Calculated properties

crystal & case & theory & remark & classical electron capture barrier at charge +1 from the configuration coordinate diagram [eV] \\
\hline
baddeleyite-type HfO$_{2}$ & As incorporated on the O sublattice ($\mathrm{As_{O}}$), O site type: 3 × Hf at mean 2.08 Å, spin polarization 0 μB at q = +1 and 1 μB at q = 0 & DFT (r2SCAN) & it has rearranged away from the named sites; a lower electronic state was found; one charge is never the lowest (negative U); from an extrapolated curve; such barriers missed their lab check, and real ones can be far lower & 0.01 \\